Calculated properties

Q: What does r2SCAN+rVV10 give for the (120) surface of V3Si2O8 (Cmce) (remark: may be polar)?
A: The surface energy is 1.82 J/m2.